Crystal & Functional & Remark & Hf-N separation at the saddle point for the dissociating bond [Å] & TS imaginary mode frequency with a frozen slab (absolute value) [1/cm] & q$_{Bader}$(ads) at the TS [e] & ZPE correction to the forward barrier [eV] \\
\hline
reaction Hf(NH3)CpCl3* → HfCpCl3* + NH3* on Hf/N-terminated HfN(100) & rev-vdW-DF2 & the barrier may be far too high, as the path may not begin at the reactant's lowest pose & 3.05 & 86 & -0.85 & 0.06 \\